Relaxed structures from a DFT study of N on O's site near the interface of amorphous Al2O3 on amorphous InGa3Zn2O8

They can include metastable forms and reference structures, such as a clean host or a free molecule. Learned potentials proposed many of the starting structures, and made any amorphous part.

A periodic cell (Al104Ga60In20NO315Zn40, net moment 1 μB), relaxed in HSE06:
540
Lattice="11 11 0 -11 11 0 0 0 25.3497" pbc="T T T"
Ga -2.629 3.938 0.219
O -3.14 9.364 0.218
O 7.863 9.36 0.226
Ga -2.634 14.936 0.22
O 0.272 9.903 0.272
O 0.276 20.897 0.273
In 2.528 3.895 0.398
In 2.529 14.9 0.401
O -5.391 7.195 0.698
O 5.611 7.189 0.713
Zn -3.48 11.305 0.693
Zn 7.536 11.305 0.699
Zn -7.412 11.684 0.668
Zn 3.587 11.685 0.672
Ga -1.423 9.085 0.92
Ga -5.463 16.237 0.946
Ga 5.541 16.243 0.943
Ga -1.419 20.082 0.925
Ga 3.431 7.331 0.981
Ga 3.441 18.335 0.979
O -2.058 5.492 1.144
O 3.681 5.464 1.116
O -2.057 16.49 1.146
O 3.684 16.467 1.117
In -0.029 6.19 1.23
O 1.505 7.717 1.173
O -5.22 14.184 1.193
O 5.788 14.187 1.196
In -0.027 17.191 1.237
O 1.512 18.714 1.173
O -2.02 2.859 1.597
O -2.021 13.859 1.596
O 0.337 0.993 1.73
Zn -0.07 2.882 1.65
O -7.723 10.127 1.744
O 3.275 10.127 1.744
O 0.335 11.995 1.731
O -8.035 13.306 1.671
O 2.966 13.308 1.671
Zn -0.072 13.883 1.654
Zn -9.565 9.692 1.885
Zn 1.432 9.694 1.883
O -2.029 10.541 2.139
O 8.976 10.539 2.142
O -4.726 11.355 2.193
O 6.28 11.354 2.192
O 0.732 4.485 2.34
O -1.131 7.8 2.319
O 0.735 15.485 2.342
O -1.128 18.798 2.328
Ga -4.96 13.1 2.613
Ga 6.043 13.098 2.612
O -7.072 7.82 2.747
O 3.922 7.818 2.747
O -5.017 5.52 2.78
Zn -2.702 6.416 2.766
O -5.019 16.512 2.782
Zn -2.701 17.412 2.771
O -3.758 8.004 3.101
O 7.243 8 3.103
Ga -0.719 11.388 3.127
Ga 10.286 11.388 3.128
Zn -2.319 3.671 3.276
Ga -5.392 7.295 3.32
Ga 5.605 7.291 3.308
Zn -2.319 14.67 3.277
Ga -7.156 9.887 3.455
Ga 3.842 9.885 3.454
In -3.719 10.011 3.47
In 7.282 10.006 3.469
Ga -8.181 13.025 3.454
Ga 2.821 13.025 3.454
O 0.367 9.844 3.586
O 0.37 20.844 3.59
O 0.942 6.737 3.887
O -3.723 13.446 3.936
O 7.276 13.445 3.939
O -6.353 13.547 3.856
O 4.649 13.546 3.854
Zn -6.233 15.582 3.908
Zn 4.769 15.582 3.9
O 0.943 17.738 3.891
Ga -0.297 8.086 3.954
Ga -0.295 19.088 3.963
Ga 1.252 4.826 4.074
O -8.137 11.365 4.139
O 2.863 11.365 4.138
Ga 1.255 15.828 4.076
O -1.001 1.83 4.285
O -2.317 5.239 4.301
Zn 2.796 7.14 4.292
O -1.003 12.834 4.284
O -2.315 16.236 4.308
Zn 2.799 18.142 4.285
O -5.588 9.754 4.387
O 5.413 9.754 4.382
O 1.753 2.962 4.572
O 1.754 13.963 4.572
O 3.094 5.214 4.664
O 3.096 16.215 4.659
O -8.052 8.921 5.009
O 2.949 8.922 5.009
O -2.39 10.672 4.955
O 8.608 10.669 4.955
O -5.874 7.216 5.144
O 5.126 7.215 5.137
Zn -9.407 10.343 5.118
Zn 1.591 10.343 5.111
Ga -2.705 12.516 5.212
Ga 8.298 12.513 5.21
O -0.984 8.022 5.623
Ga -5.535 13.456 5.563
Ga 5.472 13.457 5.56
O -5.104 15.259 5.622
O 5.894 15.263 5.616
O -0.971 19.027 5.639
O 0.512 4.701 5.816
O 0.516 15.703 5.817
Zn -0.309 2.912 5.867
Zn -0.31 13.914 5.864
Ga -6.4 8.846 5.962
Ga 4.605 8.845 5.956
O -4.372 12.157 6.11
O 6.634 12.161 6.12
In -3.205 4.977 6.2
In -3.201 15.973 6.21
Zn 4.8 5.864 6.415
Zn 4.791 16.862 6.415
O -2.257 2.854 6.495
In 2.427 3.87 6.516
O -2.255 13.848 6.504
In 2.431 14.864 6.511
Zn -0.266 6.342 6.581
Zn -0.258 17.339 6.592
In -1.897 9.57 6.705
In 9.107 9.573 6.708
O 0.578 10.295 6.698
O -6.968 13.445 6.736
O 4.04 13.446 6.735
O 0.585 21.3 6.709
O -6.476 10.437 6.984
O 4.532 10.433 6.979
O -3.92 9.176 7.233
O 7.089 9.175 7.236
Ga -4.707 10.818 7.372
Ga 6.297 10.815 7.377
O 0.953 13.483 7.448
O 0.948 2.483 7.453
O -1.826 5.718 7.462
O 1.324 7.061 7.466
O -1.819 16.719 7.468
O 1.31 18.07 7.5
O 3.62 5.089 7.733
O -4.705 6.005 7.655
O 3.608 16.089 7.732
O -4.696 17.012 7.654
O -6.79 8.042 7.772
O 4.219 8.04 7.769
Ga 0.854 8.751 7.778
Zn -9.511 11.612 7.779
Zn 1.478 11.605 7.771
Ga 0.851 19.764 7.8
O -2.141 11.252 8.1
O 8.858 11.262 8.087
O -0.895 8.813 8.445
Ga -6.57 12.923 8.445
Ga 4.429 12.918 8.444
In -2.963 13.212 8.495
In 8.029 13.211 8.476
O -0.894 19.868 8.492
Zn 2.87 6.703 8.689
Ga -7.146 9.778 8.659
Ga 3.855 9.775 8.652
O -4.888 12.165 8.691
O 6.112 12.162 8.699
Zn 2.86 17.693 8.715
In -4.839 7.821 8.774
In 6.173 7.823 8.778
O -8.962 9.517 8.934
O 2.036 9.505 8.918
O -7.859 11.737 8.889
O 3.14 11.725 8.87
Ga -5.554 15.832 8.945
Ga 5.434 15.828 8.944
O -3.892 3.982 9.066
O -3.879 14.99 9.059
Ga 0.361 2.745 9.227
Zn -2.234 5.119 9.23
Ga 0.369 13.747 9.217
Zn -2.223 16.134 9.241
O -1.366 3.209 9.525
O -1.349 14.223 9.544
O -5.534 9.697 9.629
O 5.468 9.697 9.622
O 4.47 14.296 9.648
O 0.256 0.876 9.704
O 0.257 11.876 9.687
O -6.517 14.3 9.651
O 1.607 3.957 9.843
Ga 9.596 10.935 9.787
Ga -1.415 10.964 9.814
Ga -1.522 7.902 9.896
O 1.591 14.958 9.868
Ga -1.502 18.915 9.936
O -6.159 6.293 9.962
O 4.865 6.296 9.967
O -3.236 7.298 9.963
O -3.221 18.316 9.973
O -0.947 6.234 10.357
Zn 1.927 11.044 10.359
Zn -9.069 11.057 10.379
O -0.937 17.24 10.375
O 2.117 6.916 10.63
Zn -4.717 11.248 10.56
Zn 6.279 11.238 10.567
O -2.799 12.034 10.561
O 8.212 11.997 10.569
O 2.105 17.902 10.661
Ga 3.081 3.352 10.834
Ga 3.072 14.345 10.838
O -1.225 9.467 10.964
O -1.207 20.481 11.004
In 0.733 5.419 11.162
In 0.715 16.397 11.225
O 2.981 9.804 11.347
O -8.032 9.805 11.366
O 2.438 12.742 11.511
O -8.558 12.765 11.541
In -1.869 2.577 11.669
Zn -3.17 6.298 11.739
In -1.838 13.617 11.679
Ga 4.442 6.367 11.767
Zn -3.162 17.321 11.751
Ga 4.423 17.36 11.766
Ga 2.206 8.282 11.902
Ga 2.195 19.278 11.917
O -0.036 3.541 11.985
O 3.57 4.665 12.046
O -5.678 12.023 12.069
O 5.323 12.016 12.081
O -0.019 14.557 12.104
O -2.807 15.462 12.148
O 3.567 15.654 12.052
O -2.794 4.443 12.156
O -4.932 6.893 12.413
O 6.076 6.923 12.417
Zn 3.666 11.165 12.54
Zn -7.305 11.14 12.555
O -0.711 12.03 12.729
O -0.687 1.095 12.845
Ga 1.097 1.549 12.842
Ga -1.146 9.077 12.812
Ga 1.055 12.537 12.791
O -2.51 7.831 12.945
Ga -1.141 20.104 12.86
O 3.495 7.461 12.986
O 0.627 8.306 12.977
O 3.503 18.47 12.991
O -2.498 18.849 12.972
O 0.632 19.334 13.014
O 0.631 5.634 13.277
O 0.665 16.662 13.319
Ga 6.199 12.845 13.428
Ga -4.804 12.86 13.412
Ga -4.263 8.229 13.536
O -9.005 11.083 13.548
O 1.964 11.066 13.523
Ga 6.747 8.246 13.555
O -2.96 13.095 13.595
O 8.043 13.1 13.626
Al 0.063 4.047 13.699
O -4.991 14.666 13.697
O 6.007 14.655 13.698
Al -3.169 4.081 13.845
Zn 4.135 4.147 13.781
O -4.449 10.02 13.781
O 6.582 10.04 13.803
Al -3.162 15.091 13.836
Zn 4.138 15.134 13.784
Al 0.174 15.077 13.881
O 1.392 13.792 14.035
O 1.303 2.861 14.079
Al 0.716 7.045 14.265
Al 0.724 18.076 14.303
O -1.297 9.998 14.391
O 9.724 10.027 14.445
Ga -1.565 11.907 14.513
O -1.445 4.027 14.605
Ga 9.461 11.946 14.596
O -1.456 15.022 14.613
O -3.483 5.602 14.803
Al -7.232 7.51 14.83
Al 3.751 7.498 14.831
O -3.483 16.607 14.803
O 4.226 5.711 15.028
O 4.225 16.71 15.026
O -5.204 7.612 15.103
O 5.792 7.615 15.102
O -7.588 9.311 15.106
O 3.381 9.299 15.098
O -5.475 12.356 15.116
O 5.547 12.359 15.141
Al -8.952 10.482 15.178
Al 2.032 10.493 15.159
O 2.103 6.782 15.261
O -0.653 7.284 15.312
Al -4.522 10.831 15.315
Al 6.506 10.841 15.34
O 2.122 17.83 15.288
O -0.651 18.288 15.351
O 3.322 3.435 15.507
O 3.343 14.435 15.525
Al -5.1 5.795 15.638
Al -5.102 16.794 15.632
Al -2.209 6.496 15.745
Al -2.213 17.499 15.749
N -0.409 12.898 15.755
Al 1.565 13.518 15.816
O -0.431 1.91 15.896
Al 1.48 2.522 15.854
Al 2.576 5.129 15.891
Al -1.021 9.001 15.898
O -2.933 11.354 15.903
O 8.098 11.374 15.927
O 0.888 15.313 15.852
Al 2.57 16.148 15.862
O 0.689 9.686 16.044
Al -1.023 20.003 15.953
O 0.708 20.663 16.047
O 0.884 4.285 16.115
O -2.689 8.224 16.1
O -8.672 11.976 16.057
O 2.395 11.962 16.059
O -2.706 19.222 16.102
Al -6.176 13.699 16.169
Al 4.843 13.701 16.186
Al -1.111 3.577 16.401
Al -1.183 14.565 16.406
O -5.226 9.798 16.531
O 5.769 9.804 16.53
O -5.146 15.13 16.487
O 5.868 15.136 16.495
Al 6.62 8.215 16.749
Al 4.101 9.363 16.734
Al -4.359 8.221 16.75
Al -6.888 9.355 16.755
O -1.942 5.187 16.937
O -1.963 16.184 16.948
O -2.83 2.878 16.958
O -6.891 7.643 17.02
O 4.108 7.652 17.005
O -2.862 13.874 16.986
O -4.239 6.383 17.178
O -4.256 17.374 17.185
Al -3.605 4.426 17.366
Al -3.637 15.428 17.381
Al -2.958 12.198 17.462
Al 8.063 12.221 17.487
O 2.711 5.319 17.629
O -8.056 10.206 17.634
O 2.658 16.31 17.609
O 2.952 10.195 17.654
O -6.597 12.945 17.665
O 4.41 12.959 17.685
O 1.635 2.541 17.814
Al 1.196 9.631 17.78
O 1.645 13.581 17.777
Al 1.198 20.629 17.78
Al -8.229 12.034 17.925
Al 2.788 12.029 17.923
O -0.701 9.129 18.139
Al 2.938 17.98 18.15
O -0.726 20.122 18.11
O -0.601 3.472 18.224
Al 1.261 4.355 18.243
Al 2.955 6.99 18.158
O 1.492 7.965 18.227
O -0.582 14.48 18.198
O 1.483 18.965 18.24
O -4.367 11.612 18.343
O 6.635 11.622 18.338
Al 1.285 15.351 18.339
O -1.515 11.833 18.434
O -4.064 8.538 18.479
O 6.928 8.537 18.473
O 9.46 11.828 18.495
Al 0.024 1.816 18.563
O 0.211 5.75 18.581
O -10.022 11.206 18.605
O 1.001 11.235 18.59
Al 0.043 12.831 18.566
O 0.209 16.739 18.588
Al -3.653 6.837 18.94
Al -3.661 17.841 18.943
Al -1.433 5.071 18.96
Al -0.154 7.45 18.958
Al -1.447 16.074 18.96
Al -0.159 18.445 18.959
O -3.397 4.791 19.087
O -1.91 6.874 19.089
O -3.403 15.793 19.097
O -1.915 17.874 19.087
Al -5.765 12.552 19.213
Al 5.241 12.558 19.225
Al -1.429 10.277 19.337
Al 9.559 10.26 19.348
Al -4.526 10.058 19.409
Al 6.475 10.068 19.392
O -6.198 9.365 19.628
O 4.82 9.365 19.654
O -7.501 11.935 19.666
O 3.5 11.936 19.677
O 3.558 6.821 19.786
O 3.556 17.803 19.772
O 1.957 4.266 20.039
O -4.945 6.446 20.097
O 6.052 6.447 20.101
O -4.944 13.914 20.133
O 6.063 13.918 20.14
O 1.977 15.262 20.07
O -2.923 10.117 20.214
O 8.063 10.08 20.223
O 0.562 1.894 20.274
O 0.581 12.915 20.266
Al -9.926 11.151 20.489
Al 1.095 11.163 20.482
Al -4.772 15.704 20.531
Al 6.242 15.706 20.526
Al -5.999 7.845 20.617
Al 5.001 7.842 20.641
O -8.806 9.745 20.596
O 2.195 9.748 20.592
O -5.189 11.465 20.63
O 5.824 11.472 20.631
O -1.124 4.713 20.682
O 0.284 7.505 20.677
Al -7.131 10.473 20.672
Al 3.872 10.468 20.681
O -1.123 15.707 20.681
O 0.28 18.497 20.677
Al 3.023 5.495 20.795
O -0.46 10.358 20.774
Al 3.039 16.506 20.822
O -0.469 21.322 20.782
Al 1.4 3.059 21.222
Al 1.412 14.053 21.253
O 4.45 4.6 21.38
O 4.46 15.603 21.39
Al 0.143 5.833 21.529
Al 1.823 8.152 21.53
O -4.647 8.634 21.549
Al -4.335 12.822 21.48
Al 6.672 12.826 21.487
Al 0.139 16.833 21.537
Al 1.82 19.154 21.531
O 6.344 8.6 21.607
O 1.9 6.258 21.918
O -7.31 8.209 21.873
O 3.685 8.224 21.886
Al -3.284 9.597 21.874
Al 7.704 9.579 21.888
O 1.897 17.261 21.926
O -3.722 4.883 22.033
O -2.661 13.358 21.974
O 8.345 13.352 21.98
O -3.732 15.884 22.036
Al -2.035 4.224 22.146
Al -2.046 15.226 22.146
O -8.234 13.452 22.241
O -9.903 11.388 22.284
O 1.111 11.409 22.276
O 2.78 13.457 22.258
O 0.513 3.997 22.389
O 0.515 15.002 22.398
O -6.998 10.94 22.477
O 4.011 10.942 22.482
Al -0.276 10.19 22.587
Al -6.785 14.386 22.648
Al -0.284 21.174 22.596
O -1.806 9.07 22.707
Al 4.229 14.392 22.659
O -1.814 20.059 22.721
O -1.119 6.044 22.766
O -3.797 11.113 22.842
O -5.294 13.452 22.84
O 5.716 13.456 22.848
O -1.13 17.038 22.768
O 7.202 11.103 22.851
O 0.905 8.835 23.033
Al -8.434 11.829 23.036
Al 2.579 11.83 23.045
O 0.902 19.82 23.037
Al -4.341 5.776 23.439
O -5.907 6.411 23.415
O 5.082 6.407 23.427
Al -4.351 16.776 23.443
Al -1.665 7.486 23.534
Al -6.707 7.924 23.474
Al 4.293 7.926 23.482
Al -5.532 10.82 23.505
Al 5.471 10.814 23.518
Al -2.47 12.373 23.461
Al 8.529 12.362 23.464
Al -1.672 18.477 23.547
O -1.673 3.783 23.941
O -0.967 11.488 23.865
O 10.028 11.478 23.875
O -1.676 14.777 23.939
O -3.338 7.124 24.017
O -3.342 18.115 24.034
Al 0.093 3.977 24.059
O -5.529 9.154 24.116
O 5.464 9.155 24.143
Al 0.088 14.978 24.067
O -6.894 14.48 24.409
O 4.114 14.489 24.417
O -8.034 8.032 24.632
O 2.962 8.033 24.635
O -8.846 11.563 24.691
O 2.153 11.562 24.695
O -4.301 4.597 24.828
Al 1.126 8.398 24.775
Al -5.236 13.592 24.762
Al 5.769 13.592 24.768
O -4.307 15.592 24.828
Al 1.129 19.392 24.778
O -5.822 11.86 24.898
O 5.174 11.865 24.901
O -3.418 12.913 24.863
O 7.586 12.91 24.866
O 0.971 5.155 25.011
O -0.66 7.714 24.982
Al -4.348 8.197 25.042
O 0.969 16.157 25.014
O -0.659 18.707 24.989
O 0.563 2.6 25.062
Al 6.651 8.194 25.056
O 0.564 13.602 25.065
Al 0.442 0.756 25.214
Al 0.441 11.759 25.216
